Formula & Symmetry & System & Theory & Result \\
\hline
GaAl$_2$P$_3$ & #156 & - & PBE & mean electron effective mass 0.41 m_e \\
Pd$_7$Ge$_2$Si$_2$ & #156 & - & SevenNet-l3i5 (machine-learned potential) & volume 16.0 Å³/atom \\
HfZrNi$_2$Sn$_2$ & #160 & +2% axial strain along [0001] at fixed cross-section & GW (G₀W₀@PBE) & calculated band gap 0.82 eV \\
SiGe$_3$ & #160 & - & PBEsol & volume 22.2 Å³/atom \\